ordered Ba0.5Ca0.5AgAs in P-3m1, (0001) surface plane, terminated by half a layer of Ba over As
functional: r2SCAN+rVV10
remark: The ionisation energy lies outside the usual range, so it may be wrong
surface energy: 1.0 J/m2

Eu2Rh5B4 in Fmmm, (010) surface, ending in half a plane of Eu2Rh over 2 B
functional: r2SCAN
surface energy: 1.6 J/m2

InSb2S4Cl in C2/m, (10-1) surface, ending in SCl over Sb
functional: r2SCAN+rVV10
surface energy: 0.2 J/m2

LaMoO4F (lanthanum fluoride molybdate) in C2/m, (11-1) surface plane, terminated by O over MoO and O
functional: r2SCAN
surface energy: 0.6 J/m2

Cr3Si-type Mo3Pt, (110) surface plane, terminated by half a layer of Mo over Mo and Pt
functional: r2SCAN
surface energy: 3.0 J/m2

Nb2Se in C2/m, (001) surface plane, terminated by Nb over Se
functional: r2SCAN
surface energy: 0.7 J/m2

SrIr2P2 in P3221, (0001) surface, ending in half a plane of Ir over P
functional: r2SCAN
surface energy: 1.4 J/m2

AgB2S4O16 in P-1, (100) surface, ending in O over SO2
functional: r2SCAN
surface energy: 0.1 J/m2

CuFeSb in P4/nmm, (101) surface plane, terminated by Cu over Fe
functional: r2SCAN
surface energy: 1.2 J/m2

ordered Mg0.5Cd0.5 in Pmma, (101) surface plane, terminated by Mg over Cd
functional: r2SCAN
surface energy: 0.8 J/m2

AsIn3SSe2 in Pmn2_1, (010) surface plane, terminated by In over Se
functional: r2SCAN+rVV10
surface energy: 0.6 J/m2

GeKLi3O4 in P-1, (111) surface plane, terminated by 2 Li over Li
functional: r2SCAN
surface energy: 0.6 J/m2

dolomite-type SrSn(BO3)2 in R-3, (01-12) surface, ending in half a plane of O over B, O, half a plane of O and SrSn
functional: r2SCAN
surface energy: 0.9 J/m2

AlCuY in P-62m, (10-10) surface plane, terminated by Y over Cu
functional: r2SCAN
surface energy: 1.5 J/m2

AlInS5Sr2 in Cmc2_1, (100) surface plane, terminated by AlInS5Sr2 over AlInS5Sr2
functional: r2SCAN
surface energy: 0.8 J/m2

GaAl7O12 in R-3, (0001) surface, ending in GaAl3 over 12 O
functional: r2SCAN
surface energy: 1.7 J/m2